Calculated properties

formula, system, functional, valence band maximum below the vacuum level [eV]
tetragonal HfO₂(100) slab, 3.6 Å thin film, HSE06@PBE, 7.34